## zinc-blende SiGe, Cr interstitial defect, an ordered alloy, charge +1, spin 5/2, about Td symmetry, nucleus: Ge with 4 Si at 2.39 to 2.40 Å, 4.9 Å from the atom with the most spin, mean of 4 alike
r2SCAN on HSE06 geometries results
remark: the isotropic part lacks core polarization
⁷³Ge Fermi contact hyperfine interaction: -2.25 MHz
anisotropic ⁷³Ge hyperfine coupling constant b (A∥ = a + 2b): -0.10 MHz

## α-quartz GeO2 (space group P3121), Al on Ge's site, charge +1, spin 1, about C2 symmetry, nucleus: Ge with 4 O at 1.73 to 1.76 Å, 4.02 Å from the atom with the most spin, mean of 2 alike
PBEsol on HSE06 geometries results
remark: the isotropic part lacks core polarization
⁷³Ge Fermi contact hyperfine interaction: 1.15 MHz
anisotropic ⁷³Ge hyperfine coupling constant b (A∥ = a + 2b): -0.03 MHz

## diamond-cubic Ge (space group Fd-3m), Fe on Ge's site, at the measured lattice, charge -2, spin 2, about D2d symmetry, nucleus: Ge with 4 Ge at 2.43 to 2.45 Å, 6.17 Å from the atom with the most spin, mean of 4 alike
r2SCAN on HSE06 geometries results
remark: the isotropic part lacks core polarization
⁷³Ge Fermi contact hyperfine interaction: -2.24 MHz
anisotropic ⁷³Ge hyperfine coupling constant b (A∥ = a + 2b): -0.10 MHz

## low quartz (silica), Ge–S complex (Ge_Si–S_O), charge -1, spin 1/2, about C1 symmetry, nucleus: Ge with 3 O at 1.81 to 1.84 Å and 1 S at 2.39 Å, part of the defect and with the most spin
DD-PBE0 on HSE06 geometries results
remark: a lower, rearranged state exists; the isotropic part lacks core polarization
⁷³Ge Fermi contact hyperfine interaction: -736 MHz
anisotropic ⁷³Ge hyperfine coupling constant b (A∥ = a + 2b): -12.8 MHz